Calculated properties

Within r2SCAN+rVV10, NaUBr4 (C2/m) is found to have a ⟨q_Bader⟩(Na) of 0.88 e, a ⟨q_Bader⟩(U) of 1.99 e and a ⟨q_Bader⟩(Br) of -0.72 e.

Ag3Sc3ZrS8 (R-3m) was studied in DFT-r2SCAN, where its calculated energy band gap equals 1.5 eV.

Within DFT-r2SCAN, monoclinic Ag3 Al2 Ga8 (C2/m, #12) is found to have an interband contribution to ε2 at 0.5 eV of 137, an interband contribution to ε2 at 0.75 eV of 99, an interband contribution to ε2 at 1 eV of 77, an interband contribution to ε2 at 1.25 eV of 64, an interband contribution to ε2 at 1.5 eV of 51 and an interband contribution to ε2 at 2 eV of 31.

tetragonal Bi2 Ge2 In1 Pt7 (I4/mmm, #139) was studied in DFT-r2SCAN, where its Drude plasma frequency equals 4.60 eV, its rms electron group velocity at EF equals 5.53 ×10⁵ m/s, its ρ·λ equals 15.0 ×10⁻¹⁶ Ω m², its minimum plasma frequency equals 3.11 eV, its maximum Drude plasma frequency equals 5.18 eV and its product of bulk resistivity and mean free path (ρ0λ) along the optimal axis equals 12.2 ×10⁻¹⁶ Ω m².